Computed values

## As4 B1 Ga4 Sb1 (space group R3m), neutral vacant boron site (Va(B)), pure-element reservoirs, 40-atom supercell
r2SCAN+D3(BJ) results
E_form: 0.22 eV